Calculated properties

cyclo[CH2CH2CH2CHCHCH] adsorbed on Ru(0001)
functional: rev-vdW-DF2
shortest C–Ru bond length between adsorbate and surface: 2.17 Å
shortest H–Ru bond length between adsorbate and surface: 2.00 Å
maximum C-C bond length within the adsorbate: 1.52 Å